First-principles data

crystal  space group  system  theory  remark  result
silver copper sulfide (AgCuS)  Cmcm  V_Ag center  r2SCAN with HSE06 band edges  -  trap level E_t − E_v (0/-) 0.04 eV; trap depth E_c − E_t (0/-) 0.98 eV
Cu2MgSnSe4  I-4  Sb on Sn's site  r2SCAN with HSE06 band edges  -  trap level E_t − E_v (+/0) 0.61 eV; trap depth E_c − E_t (+/0) 0.36 eV
ordered Hf0.5Zr0.5O2  Pc  nearest-neighbor Mg_Hf–W_Hf pair, ordered alloy phase  PBE0  -  trap level E_t − E_v (+/0) 1.21 eV; trap level E_t − E_v (0/-) 3.82 eV; trap level E_t − E_v (-/2-) 4.25 eV; trap level E_t − E_v (2-/3-) 5.33 eV
Cd1 Mg1 Se4 Zn2  I-42m  Al_Mg center  DFT-HSE06  -  trap level E_t − E_v (+/0) 2.40 eV; trap depth E_c − E_t (+/0) 0.03 eV
Cd2 Hg1 O3  R-3m  Hg_i center  r2SCAN with HSE06 band edges  further charges may be stable  trap level E_t − E_v (2+/0) 1.13 eV; trap depth E_c − E_t (2+/0) 0.18 eV
gallium selenide (GaSe)  C2/m  Br_Se center, crystallographic site 4i, (x, y, z) = (0.04, 0, 0.33)  DFT-HSE06  -  trap level E_t − E_v (+/-) 1.72 eV; trap depth E_c − E_t (+/-) 0.43 eV
hafnium silicate (HfSiO4)  I41/amd  nearest-neighbor Si_Hf–H_i pair  PBE0  -  trap level E_t − E_v (2+/+) 0.72 eV; trap level E_t − E_v (+/-) 4.35 eV
scandium tantalate (ScTaO4)  Pnc2  Ta_i center  r2SCAN with HSE06 band edges  -  trap level E_t − E_v (2+/+) 4.17 eV; trap depth E_c − E_t (2+/+) 1.07 eV; trap level E_t − E_v (+/0) 4.33 eV; trap depth E_c − E_t (+/0) 0.92 eV; trap level E_t − E_v (0/-) 4.60 eV; trap depth E_c − E_t (0/-) 0.64 eV
ordered Hf0.75Zr0.25S2  R-3m  H_i center  r2SCAN+rVV10 with HSE06 band edges  -  trap level E_t − E_v (+/0) 1.68 eV; trap depth E_c − E_t (+/0) 0.02 eV; trap level E_t − E_v (0/-) 1.68 eV; trap depth E_c − E_t (0/-) 0.02 eV
Ba3AlF9  Pnma  F vacancy, site 4c at 0.36 0.25 0.65  r2SCAN with HSE06 band edges  -  trap level E_t − E_v (+/0) 6.67 eV; trap depth E_c − E_t (+/0) 2.28 eV; trap level E_t − E_v (0/-) 7.99 eV; trap depth E_c − E_t (0/-) 0.96 eV
Ca3Al2P4  C2/c  P vacancy, site 8f at 0.16 0.09 0.94  DD-RSH-CAM  -  trap level E_t − E_v (0/-) 1.77 eV; trap depth E_c − E_t (0/-) 0.35 eV
germanium monoxide (GeO)  Pca21  Mg_Ge center  r2SCAN+rVV10 with HSE06 band edges  -  trap level E_t − E_v (0/-) 1.87 eV; trap depth E_c − E_t (0/-) 0.84 eV; trap level E_t − E_v (-/2-) 1.91 eV; trap depth E_c − E_t (-/2-) 0.80 eV